crystal & space group & system & experiment & theory & remark & result \\
\hline
LuRhGe & No. 62 & r²SCAN geometry, b < a < c setting & - & PBEsol + Boltzmann transport with a constant mean free path & the same calculation in r2SCAN missed its lab check & ordinary low-field Hall coefficient R$_{H}$ for B ∥ a at 295 K (negative for electrons) 3.40 ×10⁻¹⁰ m³/C; ordinary R$_{H}$ (B ∥ b, B → 0, 295 K) 2.06 ×10⁻¹⁰ m³/C; ordinary part of the weak-field Hall coefficient at 295 K for H//c (R$_{H}$ < 0 if electron-like) -4.72 ×10⁻¹⁰ m³/C; ordinary Hall coefficient R$_{0}$ in the weak-field limit at 295 K, averaged over directions (negative for electron-like carriers) 0.246 ×10⁻¹⁰ m³/C \\
hydrogen atom transfer from adsorbed SiH$_{2}$N(C(CH$_{3}$)(NCH(CH$_{3}$)$_{2}$))(CH(CH$_{3}$)$_{2}$) to the Cu(111) surface leaving adsorbed SiHN(C(CH$_{3}$)(NCH(CH$_{3}$)$_{2}$))(CH(CH$_{3}$)$_{2}$) & - & - & - & optB88-vdW//rev-vdW-DF2 & the same calculation in rev-vdW-DF2 missed its lab check & E$_{TS}$ − E$_{IS}$, with the adsorbed reactant as initial state 0.60 eV \\
F_O defect in a-In-Ga-Zn-O with a cation ratio of In:Ga:Zn = 2:1:3 & - & fourfold-coordinated O site, originally 1.86 Å from Ga, 1.99 and 2.07 Å from two Zn, 2.24 Å from In & - & HISS & a learned potential made the glass; not checked against measurements; one site in one model & reaction energy for filling the oxygen vacancy with ½F$_{2}$ (charge state 0 → +1, Fermi level at the CBM, negative if favorable) -3.54 eV \\
P21/c ZrO$_{2}$ with 12.5% of the cations replaced by La and 12.5% by Nb & - & stress-free, Zr$_{24}$La$_{4}$Nb$_{4}$O$_{64}$ SQS supercell, one configuration & - & DFT (r2SCAN) & not checked against measurements; the monoclinic phase is strongly distorted & average high-frequency dielectric constant ε$_{∞}$ 4.94 \\
the gas-phase dissociative ionization e⁻ + GeHMe2 → GeHMe⁺ + CH3 + 2 e⁻ & - & - & - & PBE0-D3(BJ)//ωB97X-D3(BJ) & not checked against measurements & thermochemical threshold at 0 K 10.46 eV \\
α-cristobalite SiO$_{2}$(101) with 4.9 single Si-OH groups per nm² & - & etch step (*O)3SiF + FNO(g) → (*O)2SiF2 + *ONO (FNO breaking the Si-O back bond), 1.63 nm² supercell & - & ωB97M-V//r²SCAN+rVV10 & not checked against measurements & energy of adsorption before the reaction step (negative if bound) -0.46 eV; product energy with respect to the separated reactants 0.26 eV \\
bixbyite indium sesquioxide & - & Mo on the In site, at the In site with 6 O neighbors (average distance 2.19 Å), spin moment 0 μB in the +3 charge state and 1 μB in the +2 charge state & - & DFT (r2SCAN) & such energies were too low in their lab check & vertical absorption energy for exciting an electron from the defect at charge +2 to the conduction band 1.36 eV \\
otherwise clean GaN(11-20) surface & - & reaction CH3* + H* → CH4(g) (recombinative desorption) at two bonded surface atoms (Ga-CH3 and N-H), 1.14 nm² supercell & - & RPBE//r²SCAN+rVV10 & not checked against measurements & reaction energy with products at infinite separation 0.35 eV; E$_{rxn}$, adsorbed final state, no desorption 0.52 eV; desorption energy of the gas-phase product -0.17 eV \\
amorphous ternary oxide containing indium and zinc in a mole ratio of 5 to 1 & - & In atom (bonded to 5 O and 1 H; to 5 O without the defect; 2.06 Å from the defect) at an O vacancy holding two H (charge 0; as two H on metals; the missing O was bonded to 3 In; nearest metals In at 2.0 Å, In at 2.1 Å, In at 2.3 Å, In at 2.8 Å and In at 3.3 Å) & - & DFT (r2SCAN) & not checked against measurements; a learned potential made the glass; with the core hole its sign may differ & initial-state ΔBE(In 1s) vs. the In mean in the defect-free film 0.10 eV; defect-induced initial-state shift in the In 1s binding energy of the same atom -0.01 eV \\
the gas-phase reaction AgCl(PEt3) → AgCl + PEt3 & - & - & - & CCSD(T)//PBE0-D3(BJ) & not checked against measurements & ΔH$_{diss}$(298 K) of the bond 195.7 kJ mol⁻¹ \\
a-Si$_{3}$N$_{4}$ with 4.3 NH$_{2}$/nm² and 4.3 NH/nm² & - & reaction Ru(C6H6)(chd) → Ru(C6H6)* + chd (Ru(C6H6)(chd) = (benzene)(1,3-cyclohexadiene)ruthenium) at a full inhibitor layer of acetylacetone (enol) (bound by Hacac + NH2* → C5H7O2* + NH3; 3.4 per nm²), 10 Pa gas pressure, 1.16 nm² cell & - & transition-state theory on r²SCAN+rVV10 & not checked against measurements; a structure isn't fully relaxed; from a constrained structure, not a true saddle; its edge-sharing tetrahedra may be unusually reactive; one patch of a glass that a learned potential made; other bonds change too; the slab has a lower form; with estimated vibrations & log10 of the frequency factor for reaction of the adsorbed molecule in s⁻¹ at 250 °C 13.3; log k (base 10, k in s⁻¹) for the surface reaction from the adsorbed state at 250 °C -56.0 \\
bare RuAl(110) & - & surface Ru atom (bonded to 6 Al and 4 Ru, and to C and Ga of the adsorbate; 0.2 Å above the adsorbate-free surface's top heavy atom) beside intact adsorbed GaEt3, coverage 1.00 per nm² & - & PBEsol ΔSCF on r²SCAN+rVV10 geometries & its lab check passed, but had no case like this; partly dissociated, with a bond stretched by over 18%; its calibration, in a metal, may not carry over; at best metastable, as a reacted form is lower & Ru 3d5/2 XPS peak position on a Fermi-referenced binding-energy scale calibrated with one measured line 278.92 eV \\
I⁻ production by DEA to gas-phase TaOI with TaO as the neutral fragment & - & - & - & r²SCAN-D4//ωB97X-D3(BJ) & not checked against measurements; a ground state's spin is unsure & thermochemical threshold at 0 K 0.22 eV \\
SiC_ad → C$_{ad}$ + Si_ad on Al/Ni-terminated NiAl(110) & - & - & - & optB88-vdW//rev-vdW-DF2 & the same calculation in rev-vdW-DF2 missed its lab check & E$_{TS}$ − E$_{IS}$, with the adsorbed reactant as initial state 0.75 eV \\
charge-compensated Al/Ce co-doped polar orthorhombic HfO$_{2}$ (Pca2_1) with Al on 6.25% and Ce on 3.12% of cation sites and vacancies on 1.56% of O sites & - & zero stress, single Hf$_{29}$Al$_{2}$CeO$_{63}$ SQS, homogeneous polarization switching via Pbcm, O ions crossing the cation planes & - & DFT-LDA & the same calculation in r2SCAN+rVV10 missed its lab check; includes an atom's hop to another site; real films switch at far lower fields & intrinsic coercive field from the maximum slope of the switching path, forward 16.7 MV/cm; homogeneous-switching coercive field from the path's steepest slope, backward 15.8 MV/cm \\
O-covered Mo(110) (0.50 ML, threefold sites, 2×1) & - & C atom (bonded to 2 H, C and Al; C-C 1.53 Å, C-Al 2.03 Å) of intact adsorbed AlEt3, areal coverage of 0.89 per square nanometer & - & RPBE ΔSCF on r²SCAN+rVV10 geometries & its lab check passed, but had no case like this; at best metastable, as a reacted form is lower & C 1s XPS peak position on a Fermi-referenced binding-energy scale calibrated with one measured line 283.07 eV \\
layered hexagonal GaN co-doped with 8.33 cat% Ca and 8.33 cat% Ti, held flat & - & stress-free, Ga$_{40}$Ca$_{4}$Ti$_{4}$N$_{48}$ SQS supercell, one configuration & - & r²SCAN+rVV10 & - & ECN(Ga) 3.8; mean interatomic distance from Ga to its bonded neighbors 1.969 Å; ECN(Ca) 4.7; mean interatomic distance from Ca to its bonded neighbors 2.250 Å; ECN(Ti) 4.4; mean interatomic distance from Ti to its bonded neighbors 1.991 Å \\
gaseous TiF3Cl & - & name: chlorotrifluorotitanium & - & r²SCAN-D4//ωB97X-D3(BJ) & - & vertical IE 12.56 eV \\
metallic rhodium & No. 225 & F at an interstitial site, 1 bar F$_{2}$ atmosphere, in the absence of compound formation & - & PBEsol on rescaled r²SCAN geometries & not checked against measurements & log₁₀ solubility of F (F/host atomic ratio) at 100 °C -46.2; log₁₀ solubility of F (F/host atomic ratio) at 400 °C -27.6; log₁₀ solubility of F (F/host atomic ratio) at 800 °C -18.9 \\
gaseous Mo(CO) & - & name: carbonylmolybdenum & - & ωB97M-V without VV10//ωB97X-D3(BJ) & not checked against measurements & isotropic static electronic polarizability 12.6 Å^3 \\
H-transfer step from adsorbed CH$_{3}$CHCH$_{2}$ to the Co(0001) surface, CH$_{3}$CHCH$_{2}$* → CH$_{2}$CHCH$_{2}$* + H* & - & - & - & RPBE//rev-vdW-DF2 & not checked against measurements & reaction energy with each species adsorbed separately -0.04 eV \\
benzotriazole adsorbed on bare TiN(100) & - & intact molecule, surface coverage 0.86 nm^-2 & - & r²SCAN+rVV10 & the program warned about an electronic state & surface deformation energy 0.47 eV; adsorbate distortion energy 0.10 eV; ΔE$_{int}$ of the deformed adsorbate and slab -2.19 eV; change in nonlocal dispersion energy on adsorption -0.39 eV \\
3C-SiC & F-43m & Pt on C's site, charge +2, no free-carrier scattering, 1e20 defects/cm³ & - & r²SCAN + T-matrix and Boltzmann transport & this method missed its lab check on dopants that give free carriers; the defect's scattering is probably a little low & defect contribution to the mean phonon scattering rate at 2 THz 14 ns⁻¹; defect contribution to the mean phonon scattering rate at 3 THz 560 ns⁻¹; defect contribution to the mean phonon scattering rate at 4 THz 40 ns⁻¹; defect contribution to the mean phonon scattering rate at 6 THz 37 ns⁻¹; defect contribution to the mean phonon scattering rate at 8 THz 96 ns⁻¹; defect contribution to the mean phonon scattering rate at 12 THz 110 ns⁻¹ \\
reactant complex of the gas-phase protolysis Pt(acac)2 + CH3OH → Pt(CH3O)(acac) + Hacac & - & singlet; Hacac: acetylacetone (enol), acac: acetylacetonate & - & r²SCAN-D4//ωB97X-D3(BJ) & not checked against measurements & H(298 K) − ΣH(free reactants, 298 K) -29.4 kJ mol⁻¹ \\
amorphous hydrogenated silicon carbonitride (a-SiCN:H) containing 39 at.% hydrogen (Si$_{36}$N$_{22}$C$_{28}$H$_{54}$ model) & - & reaction Si-C + HCl → Si-Cl + H-C of one molecule with one Si-C bond, at one 1.91 Å bond picked as typical, with the attacked Si bonded to 1 N and 3 C, and the leaving C to 4 Si at angles of 99°, 102° and 108° to the bond, before the molecule comes & - & r²SCAN+rVV10 & the glass is a bond-switching model & atoms-in-molecules (AIM) charge on the Si undergoing attack 2.85 e; Bader charge q(C) of the leaving atom -2.76 e \\
gaseous RhCl3⁻ & - & quartet, anion of: rhodium trichloride & - & ωB97X-D3(BJ) & a ground state's spin is unsure & stockholder (Hirshfeld) charge on Rh 0.36 e; Hirshfeld (stockholder) charge of each Cl atom -0.45 e; Rh Hirshfeld spin population 2.41; spin population (Hirshfeld) of each chlorine atom 0.20 \\
atomic O adsorbed on a free monolayer of MoS2 & - & coverage 0.72 per nm² & - & RPA+rSE@PBEsol//r²SCAN+rVV10 & not checked against measurements & binding energy to the surface (negative if bound) -3.23 eV \\
titanium & No. 194 & - & Ti (hcp, P63/mmc): cohesive energy = 468.92 kJ/mol, or 4.86 eV per atom & r²SCAN+rVV10 & - & crystal binding energy relative to isolated atoms 4.88 eV per atom \\
gas-phase reaction GeCl3(NHMe) → GeHCl3 + HN=CH2 & - & - & - & r²SCAN-D4//PBE0-D3(BJ) & not checked against measurements & ΔH‡_298K for a single step 298.5 kJ mol⁻¹ \\
monolayer SnSe in the SnS structure & - & armchair lattice constant changed by -2%, zigzag unchanged, internal coordinates relaxed from a polar input structure & - & DFT (r2SCAN) & not checked against measurements & E$_{VBM}$ − E$_{vac}$ (top side) -4.630 eV; CB edge position vs. top vacuum level -3.232 eV \\
gas-phase reaction SiCl3(NEt2) → SiCl2(NEt2) + Cl & - & - & - & ωB97M(2)//PBE0-D3(BJ) & - & ΔH$_{diss}$(298 K) of the bond 465.3 kJ mol⁻¹ \\
SiH(NMe2)3 adsorbed on bare bixbyite Y2O3(111) & - & intact molecule, surface coverage 0.52 nm^-2 & - & r²SCAN+rVV10 & not checked against measurements; at best metastable, as a reacted form is lower in r2SCAN+rVV10 & binding energy to the surface (negative if bound) -1.67 eV \\